Formula  Case  Method  Remark  O 1s binding energy shift in the initial-state approximation, relative to the O mean in the pristine film [eV]  Initial-state oxygen 1s core-electron binding energy minus that of the same atom without the defect [eV]
amorphous InGaZnO4 (cooled at 270 K/ps)  O atom (bonded to 1 Ga and 2 Zn; to 1 In, 1 Ga and 2 Zn without the defect; 2.46 Å from the defect) at an O vacancy (charge +2; the missing O was bonded to 1 Ga and 2 Zn; nearest metals Zn at 2.2 Å, Zn at 2.4 Å, Ga at 2.5 Å, Ga at 2.7 Å and Ga at 2.7 Å)  r²SCAN  not checked against measurements; a learned potential made the glass; includes a lasting rearrangement of the glass; without the cell's charged background, about 0.2 eV higher per unit of positive charge; with the core hole its sign may differ  0.65  0.18